Calculated properties

## KI (Fm-3m), -0.5% uniaxial strain along [110]
PET-MAD-S 1.6 (machine-learned potential) results
energy relative to the unstrained cell: 0.043 meV/atom
uniaxial stress, positive in tension: -0.065 GPa